Formula	Symmetry	System	Functional	Remark	Result
Co monomer on Pt(100)	-	-	transition-state theory on RPBE with r2SCAN+rVV10's prefactor	the same calculation in r2SCAN+rVV10 missed its lab check on barriers; the prefactor is assumed, and may be tenfold off	rate constant k$_{ex}$(25 °C) per path for exchange with a surface atom 16000 s⁻¹; rate constant k$_{ex}$(100 °C) per path for exchange with a surface atom 820000 s⁻¹; rate constant k$_{ex}$(250 °C) per path for exchange with a surface atom 7.1e+07 s⁻¹; rate constant k$_{ex}$(400 °C) per path for exchange with a surface atom 8.5e+08 s⁻¹
beta-gallium sesquioxide	C2/m, no. 12	gallium-site niobium (Nb$_\text{Ga}$), Ga(oct) site, q = +1, 1 unpaired electron	DFT-r2SCAN	-	niobium–oxygen separation for the 5th to 6th closest neighbouring oxygen atoms 2.16 Å; k$_{stretch}$(Nb–O) for the 5th–6th nearest O 4.1 eV/Å²
amorphous oxide of In and Zn in the atomic ratio 1:5	-	Zn atom (bonded to 4 O; 3.36 Å from the defect) at an O vacancy (charge +2; the missing O was bonded to 2 In and 2 Zn; nearest metals Zn at 2.0 Å, In at 2.4 Å, Zn at 2.6 Å, In at 2.9 Å and Zn at 3.3 Å)	LAK on r2SCAN geometries	such values missed their lab check; a learned potential made the glass	⁶⁷Zn NQCC (C_Q) 13.8 MHz
4H-carborundum	P6$_3$mc, no. 186	scandium-oxygen pair (Sc$_\text{Si}$–O$_\text{C}$), C_h–Si_k site pair, total magnetization 0 μ_B (q = +1) and 1 μ_B (q = 0)	DFT-HSE06	-	(0/+) charge transition level above the VBM 2.50 eV; donor ionization energy (0/+) 0.64 eV
Ru-for-Si substitutional defect at the coincidence heterointerface between C54 TiSi$_2$(001) and Ti-terminated TiN(111)	-	1 solute atom/1.38 nm², supercell matching 7:19 surface cells, rotation θ = 4.2°, ε(TiN) = -3.1%, -3.6%, with a < b < c	DFT-r2SCAN	this method missed its lab check; an idealized interface, with no sites tried inside the TiN; may depend strongly on the coverage; the host has moments that may be an artifact; the interface was relaxed in a higher electronic state; the conductor would break within itself first	Rice-Wang strengthening energy per solute atom (positive = strengthening, negative = embrittling), solute remaining on the TiSi$_2$ surface 0.12 eV; segregation-induced change in W$_{sep}$ per unit area (solute staying on the TiSi$_2$ fracture surface) 0.01 J m⁻²
O vacancy with added 2 H near the interface of amorphous Al2O3 on ZnO(11-20)	-	within ZnO, 0.5 Å from interface no. 1	DFT-r2SCAN	one site in one model; a metastable level in HSE06; the passivant doesn't stay bonded at the defect; a nearby site is lower; a lower state of another sort isn't counted; the same calculation in HSE06 missed its lab check	+4/+3 trap level above the ZnO valence band edge 1.00 eV
breaking of the Si-O bond in a cluster model of SiO$_2$, SiF$_3$-OSiF$_3$, on reaction with H$_3$PO$_4$ in the aqueous phase	-	associative attack at 1 molar etchant, with 3 more water molecules included explicitly	ωB97M-V/C-PCM//B3LYP-D4	this method missed its lab check; the change with temperature is unreliable	base-10 logarithm of the per-bond Eyring rate in s⁻¹ at 80 °C and an etchant concentration of 1 mol L⁻¹ 5.6; base-10 logarithm of the per-bond Eyring rate in s⁻¹ at 160 °C and an etchant concentration of 1 mol L⁻¹ 4.9
near-interface oxygen interstitial in HfO$_2$/SiO$_2$/strained Si$_{0.75}$Ge$_{0.25}$(001) (lattice-matched in plane to Si)	-	0.0 Å into the Si0.75Ge0.25 from interface 1, the upper (001) face of Si0.75Ge0.25 against SiO2, bonded to 2 Si at charge 0, bonded to 2 Si at charge -2	TASK	one site in one model; shallow levels aren't counted; the defect moves or rebonds away from this site	equilibrium defect charge state across the full band gap of Si$_{0.75}$Ge$_{0.25}$ 0.00 e
hydroxylated (111) surface of bixbyite-type In$_2$O$_3$ with a bridging OH coverage of 3.4 nm⁻²	-	O atom (in C2H5O; bonded to C, and to 2 In of the surface) of the adsorbed product of the step OH* + EtOH → OEt* + H2O, adsorbate coverage of 0.56 per nm²	r2SCAN ΔSCF on r2SCAN+rVV10 geometries	not checked against measurements; the product may have lower forms	core-level O 1s binding-energy shift relative to O bonded to H and C in gaseous EtOH -3.78 eV; initial-state part of the O 1s shift (relative to O bonded to H and C in gaseous EtOH) -0.93 eV; final-state (screening) part of the O 1s shift (relative to O bonded to H and C in gaseous EtOH) -2.85 eV
zinc-blende InP	F-43m	N on P's site next to P on In's site, charge +1, spin 1/2, about C3v symmetry, nucleus: In with 4 P at 2.55 to 2.56 Å, 4.43 Å from the atom with the most spin, mean of 3 alike	DD-PBE0 on HSE06 geometries	this charge is never the stable one	∫(ρ↑ − ρ↓) dV over the atom's Voronoi cell -0.001 electrons
Mg diffusion along the Σ5(310)[001] symmetric tilt GB in bcc Mo	-	-	DFT-PBEsol	the same calculation in r2SCAN missed its lab check; may depend on the cell's width	Mg interstitial(cy) migration barrier along [001] 0.98 eV; Mg interstitial(cy) migration barrier along [1$\bar{3}$0] 0.98 eV
tantalum-doped Ga$_2$O$_3$ in the α (R-3c) phase (Ta on 6.25% of Ga sites, 2.6×10²¹ Ta atoms per cm³)	-	periodically doped with neutral impurities, r2SCAN cell parameters from before doping, excluding SOC	DFT-r2SCAN	not checked against measurements; dopant states pin the Fermi level, so the carrier count is an estimate	total magnetization per dopant atom 1.69 Bohr magnetons; atom-resolved magnetic moment M(Ta) 1.18 Bohr magnetons; magnetic moment on the neighbours of Ta 0.04 Bohr magnetons